| Formula | Symmetry | Functional | Remark | ΔHf [eV atom⁻¹] |
|---|---|---|---|---|
| trigonal ordered Hg₀.₃₇₅Zn₀.₆₂₅S₀.₆₂₅Se₀.₃₇₅ | P3m1, trigonal | MACE-MPA-0 (machine-learned potential) | - | -0.51 |
| orthorhombic Al₃Co₃MoTa | Pmm2, orthorhombic | DFT (r2SCAN) | doubtful | -0.18 |
| rhombohedral CuScS₂ | R3̄m, rhombohedral | DFT (LDA) | - | -1.27 |
| tetragonal Ni₂PtCu₅ | I4/mmm, tetragonal | hybrid DFT (HSE06) | - | 0.00 |